First-principles data

With HISS, we obtain for regular Hf–O bond near the interface between amorphous InGaZn$_4$O$_7$ and amorphous HfO$_2$ on top of it (1.7 Å into the amorphous HfO2 from interface 2, total charge 0, reaction: among the atoms of Hf-O + HF, a step that breaks In-F, Zn-F, Hf-O, Hf-O and O-H and forms Zn-O, O-H, Hf-F and Hf-F) (remark: one path at one site in one model; a more direct path may be much lower; not checked against measurements) a transition-state energy, E$_{TS}$, with the bare neutral site and HF in the gas phase as the energy zero of 1.78 eV.
With r2SCAN, we obtain for the v$_{Mg}$-H$_{i}$ complex in MgO (charge -1) (remark: such values missed their lab check, which had only other elements; the frozen core may make Mg's shifts 10 to 20% too large) an initial-state Mg 2p core-level binding-energy shift relative to the perfect crystal, averaged over 4 atoms 2.7 Å from the defect center of -0.21 eV, an initial-state Mg 2p BE shift vs. pristine bulk (one atom, 2.9 Å from defect center) of -0.51 eV, an initial-state Mg 2p core-level binding-energy shift relative to the perfect crystal, averaged over 4 atoms 3.3 Å from the defect center of -0.51 eV, an initial-state Mg 2p BE shift vs. pristine bulk (one atom, 4.3 Å from defect center) of -0.58 eV and an initial-state Mg 2p BE shift vs. pristine bulk (one atom, 4.7 Å from defect center) of -0.65 eV.
With r2SCAN+rVV10, we obtain for a zero-bias MIM junction of FE Hf$_{0.5}$Zr$_{0.5}$O$_2$(001) (Pca2_1) with Pt(111) on both sides (8 cation planes thick, ordered alloy, fcc Pt strained to fit the film, abrupt single-domain model, polarization counted from cubic fluorite, polarized from bottom to top, with one O moved from the film's outermost layer into the electrode at the bottom interface, one per 53 Å², neutral cell, planes counted from the interface that the polarization points away from) (remark: not checked against measurements; the electrode is strained by up to 5.7%; an electrode reconstructed) a LDOS at E$_F$ (cation plane 7) of 0.0053 per eV per cation and a LDOS at E$_F$ (cation plane 8) of 0.044 per eV per cation.
Calculations on the gas-phase reaction Hdmpd → dmpd + H (Hdmpd: 2,4-dimethyl-1,3-pentadiene, dmpd: 2,4-dimethylpentadienyl) with a collision-limit estimate on ωB97M-V//PBE0-D3(BJ) with Lindemann falloff (remark: not checked against measurements) yield a log10 of an upper bound on the rate constant in s⁻¹ at 300 °C, in 100 Pa of N$_2$ of -16.0.